First-principles data

Crystal, Symmetry, System, Method, Remark, Result, experiment
reaction SiHN(C(CH3)(NCH3))(CH3)* → Me-amd* + SiH* on Sc/Si-terminated ScSi(010) (axes c < a < b), -, "Me-amd: N,N'-dimethylacetamidinate", r2SCAN+rVV10//rev-vdW-DF2, the same calculation in rev-vdW-DF2 missed its lab check; the program warned about an electronic state, reaction barrier measured from the adsorbed reactant 0.05 eV, -
pair of neutral Si and Co atoms in vacuum, -, "lowest state found, referenced to the free atoms", scalar-relativistic MP2, "not checked against measurements; less sure, as one determinant describes the pair poorly", potential energy of interaction with the atoms 1.8 Å apart -0.677 eV; potential energy of interaction with the atoms 2 Å apart -1.508 eV, -
RhSi, P213, "free-standing 1.07 nm diameter [110] nanowire, 46 atoms per repeat, as Rh23Si23, 300 K, current along the wire", PBEsol on rescaled r2SCAN geometries, not checked against measurements, ballistic conductance 1.66 G₀; specific ballistic conductance G_b/A 0.145 ×10¹⁵ S/m²; per-area ballistic conductance ratio (G/A)/(G/A)_bulk 1.44; conductivity normalised by its bulk value at the same constant τ 0.696, -
β-SiC, -, As at the Si position (AsSi), HSE06 + a hydrogenic model with r2SCAN's band mass, this method missed its lab check, (1+/0) charge transition level above the VBM 2.19 eV; (1+/0) charge transition level below the CBM 0.04 eV, "SiC (4H, P63mc): defect level below the conduction band 66.8 meV (for As, donor, hexagonal site), defect level below the conduction band 127 meV (for As, donor, cubic site)"
a-SiO2 slab with 4.1 surface OH per nm², -, "GeCl4 adsorbed, in-plane cell area 1.45 nm², pressure of the gas 10 Pa", transition-state theory on HSE06-D3(BJ)//r2SCAN+rVV10, not checked against measurements; one patch of a glass that a learned potential made; the reference surface relaxed to a lower form; the slab has a lower form, "log10 of the equilibrium fractional coverage by the intact molecule at 250 °C, ignoring reactions -5.4", -
intrinsic stacking fault lying in the (111) plane of random substitutional fcc Ag0.75Au0.25, -, no solute redistribution, r²SCAN, this method missed its lab check, γ_SF 21.7 mJ/m², -
2-atom Al cluster on bare Ti-terminated TiN(111), -, "lowest-energy isomer identified, without surface reaction", r2SCAN+rVV10, this method missed its lab check; the slab's magnetism may be an artefact, "binding energy per atom relative to isolated adatoms (positive = bound) 0.18 eV; ΔE for detaching one adatom to infinite separation on the surface 0.35 eV; E_form per atom (vs. bulk metal) -0.25 eV; per-atom atomization energy of the supported cluster, to free atoms and the bare surface 3.99 eV", -
Al(CH3CH(CH2)CH3)2(acac) adsorbed on Al-terminated RuAl(100), -, acac: acetylacetonate, optB88-vdW//rev-vdW-DF2, the same calculation in rev-vdW-DF2 missed its lab check on binding energies, Gibbs adsorption energy within the harmonic approximation at 200 °C and 10 Pa -1.49 eV; Gibbs adsorption energy within the harmonic approximation at 300 °C and 10 Pa -1.14 eV; Gibbs adsorption energy within the harmonic approximation at 400 °C and 10 Pa -0.79 eV, -
the reaction Ru(PF3)* → Ru* + PF3* on Ru/Si-terminated CsCl-type RuSi(110), -, -, RPBE//rev-vdW-DF2, the saddle has no imaginary mode on a rigid slab; the surface itself rearranges; an earlier saddle may be higher, reaction barrier measured from the adsorbed reactant 1.32 eV, -
180° DW on (21-30) in wurtzite-type AgI, -, "IDB* wall with one kink per 2.5 unit cells, moving by kink propagation", PBEsol, not checked against measurements; a lower form on the path isn't counted, E_DW 13 mJ/m²; Peierls energy barrier for one-step translation of the whole domain wall 23.9 mJ/m², -
amorphous-phase InGaZnO4, -, "O atom (bonded to 2 In and 1 Zn; to 3 In and 1 Zn without the defect; 2.75 Å from the defect) at an O vacancy holding one H (charge -1; as H on metal; the missing O was bonded to 1 In, 1 Ga and 2 Zn; nearest metals Ga at 2.0 Å, In at 2.1 Å, Zn at 2.3 Å, Zn at 2.4 Å and In at 3.6 Å)", r²SCAN, "such values missed their lab check; a learned potential made the glass; it may ionize in a larger cell; metals trap two of the electrons, and in HSE06 such forms are almost never as stable as charge +1; the sign means little, as η is near 1", ¹⁷O quadrupole coupling constant (C_Q) 1.95 MHz; quadrupolar asymmetry 0.92, -
"Br-covered Ag(100) at a coverage of 6.0 Br atoms/nm², starting from the clean surface", -, "reaction Br(g) → Br(surface), in-plane supercell area: 1.33 nm2", rev-vdW-DF2//r2SCAN+rVV10, r2SCAN+rVV10 missed its lab check, mean energy change of the reaction on going from zero to this coverage -2.93 eV, -
sublimation Sb2Cl10(s) → Sb2Cl10(g) (SMILES [Cl][Sb-]1([Cl])([Cl])([Cl])[Cl+][Sb-]([Cl])([Cl])([Cl])([Cl])[Cl+]1), -, "molecular crystal, sp. gr. P21/c, Z(primitive) = 4", r2SCAN-D4//rev-vdW-DF2, the same calculation in rev-vdW-DF2 missed its lab check on differences between like compounds, sublimation energy at 0 K without ZPE 101.3 kJ/mol; molar enthalpy of sublimation at T = 298 K 96.3 kJ/mol; DFT-D4 dispersion term in the electronic sublimation energy 71.2 kJ/mol, -
Mo(110) with 14.3 F atoms per nm² coadsorbed with a pre-existing (2×1) half monolayer of O in three-fold hollow sites, -, "reaction HF(g) → F(surface) + 1/2 H2(g), in-plane supercell area: 1.12 nm2", r2SCAN+rVV10, "this method missed its lab check; a rebuilt layer, which a real surface needn't reach", mean energy change of the reaction on going from zero to this coverage -0.77 eV, -
the gas-phase dissociative electron attachment e⁻ + CClI → CCl⁻ + I, -, -, B2GP-PLYP-D3(BJ)//ωB97X-D3(BJ), not checked against measurements, thermodynamic threshold (T = 0 K) 0.70 eV, -
gaseous PtF3, -, -, PBE0-D3(BJ), -, "shortest center-to-ligand Pt-F distance 1.850 Å; longest Pt-F bond length, centre to ligand 1.867 Å; IAO partial charge of the central Pt atom 1.45 e; Bader charge of the central Pt atom 1.52 e", -
amorphous ternary oxide containing indium and zinc in a mole ratio of 1 to 1, -, "Zn atom (bonded to 4 O at 1.95 to 2.27 Å), pristine structure from quench run 4", HSE06 on r2SCAN geometries, such values missed their lab check; a learned potential made the glass, electric quadrupole interaction constant C_Q(⁶⁷Zn) 27.6 MHz, -
Zr5CuSb3, P63/mcm, r2SCAN structure, r2SCAN+SOC, -, average Fermi velocity 3.95 ×10⁵ m/s, -
SiHBr_ads → SiH_ads + Br_ads on silicon-terminated NbSi2(10-12), -, -, RPBE//rev-vdW-DF2, an earlier saddle may be higher, reaction barrier measured from the adsorbed reactant 0.55 eV, -
adlayer of Cp on Co(0001), -, periodic surface cell of 1.33 square nanometres, r2SCAN+rVV10//rev-vdW-DF2, not checked against measurements; its magnetic state may differ from rev-vdW-DF2's, "average formation energy per adsorbate with respect to CH4 and H2 gases, 1.5 adsorbates/nm² 5.00 eV; average formation energy per adsorbate with respect to CH4 and H2 gases, 2.3 adsorbates/nm² 5.11 eV; average formation energy per adsorbate with respect to CH4 and H2 gases, 3.0 adsorbates/nm² 5.26 eV", -
bare m-ZrO2(-111) surface, -, "etch step *ZrBr + HBr(g) → *ZrBr-Br + H (on 1 O) (HBr splitting its H-Br bond; once the site has reacted with 1 HBr), in-plane supercell area: 1.33 nm2", ωB97M-V//r2SCAN+rVV10, not checked against measurements; a barrierless path may exist; a higher saddle may lie on the way; other bonds change too; the product isn't quite the equation's; the saddle covers only a later part of the step; the saddle covers only part of the step, reverse activation energy 0.78 eV, -
gas-phase reaction RuO4 → RuO3 + O, -, -, a collision-limit estimate on PBE0-D3(BJ) with Lindemann falloff, not checked against measurements; the products need a change of spin, decadic logarithm of the maximum rate coefficient in s⁻¹ at 300 °C in 100 Pa of N2 -18.4, -
the aqueous half-reaction [Co(SO4)(H2O)5]⁺ + e⁻ ⇌ [Co(SO4)(H2O)5], -, "ligand, in any protonation state: sulfate", ωB97M-V/SMD//B3LYP-D4 with no outer waters and a literature proton hydration energy, this method missed its lab check; the method's mean absolute error on like measurements is 0.49 V, standard redox potential (vs. SHE) 2.34 V, -
gaseous SiCl(NHMe), -, name: chloro(methylamido)silicon, r2SCAN-D4//ωB97X-D3(BJ), not checked against measurements, vertical IP 9.04 eV; adiabatic ionization energy 8.49 eV; adiabatic electron affinity 0.32 eV; vertical photodetachment energy of the anion 1.29 eV, -
θ-Al2O3, "C2/m, monoclinic", "vacancy–F complex (VO–FO), energetically preferred configuration in each charge state", HSE06, not checked against measurements, "(1+/0) charge transition level above the VBM 5.77 eV; pressure dependence of the (+1/0) level above E_V, d(E_T − E_V)/dP 12 meV/GPa; d[E_C − ε(+1/0)]/dP 34 meV/GPa", -
adsorbate-free Ir(111), -, "C atom (in CH3; bonded to 3 H, and to Ir of the surface; one of 2 alike) of reacted GaMe3 (split into CH3Ga (on Ir) and 2 × CH3 (on Ir)), adsorbate coverage of 0.98 per nm²", PBEsol ΔSCF on r2SCAN+rVV10 geometries, "its lab check passed, but had no case like this; other products may be lower", "C 1s binding energy (referenced to the Fermi level, calibrated to one measured line) 282.80 eV", -
amorphous In-Ga-Zn oxide (In:Ga:Zn = 1:1:4), -, "Zn atom (bonded to 4 O at 1.93 to 2.07 Å), defect-free, quenched sample 4", HSE06 on r2SCAN geometries, such values missed their lab check; a learned potential made the glass, electric quadrupole interaction constant C_Q(⁶⁷Zn) 23.0 MHz, -
dipolar dissociation (DD) channel e⁻ + SnH3Cl → Cl⁻ + [SnH3]⁺ + e⁻ (gas phase), -, -, r2SCAN-D4//ωB97X-D3(BJ), not checked against measurements, thermodynamic threshold (T = 0 K) 8.08 eV, -
atomic hydrogen incorporated interstitially just below the Al-terminated (110) facet of Al3Ta, -, "least strongly bound atom of the H adlayer (10.0 nm⁻², 7 per cell), lowest-energy site at a depth of up to 2.15 Å, other adatoms remaining on the surface", rev-vdW-DF2, this method missed its lab check on pure metals, ΔE relative to on-surface H 0.66 eV, -
gas-phase ion-pair process e⁻ + SnH2(OH)2 → SnH2(OH)⁺ + OH⁻ + e⁻, -, -, B2GP-PLYP-D3(BJ)//ωB97X-D3(BJ), not checked against measurements, thermodynamic threshold (T = 0 K) 9.64 eV, -
Ru(acac)3 adsorbate on the (0001) face of Ru bearing an adlayer of 5.0 oxygen atoms per square nanometer, -, "1.59 nm² cell, acac: acetylacetonate", optB88-vdW//rev-vdW-DF2, the same calculation in rev-vdW-DF2 missed its lab check on clean surfaces, E_ads (negative if bound) -2.53 eV; change in E_ads with respect to the pristine surface (positive = less strongly bound) 0.55 eV, -
non-polar orthorhombic Hf0.5Zr0.5O2 (space group Pbcn) co-doped with 12.5 cat.% Ga and 12.5 cat.% Nb, -, "relaxed lattice parameters and positions (zero stress), one Hf12Zr12Ga4Nb4O64 SQS, no configurational averaging", HSE06 on r2SCAN+rVV10 geometries, not checked against measurements, computed VBM–CBM gap (counting any defect levels) 4.82 eV, -